Simulation summary

| Compound | Space group | System | Functional | Electron affinity [eV] |
|---|---|---|---|---|
| Hg2Zn3Se4Te | Imm2 | (010) surface, 4.2 Å film | GAM | 3.77 |
| CaMgGe | Pnma | (001) surface, 4.1 Å film | MS-B86bl | 1.99 |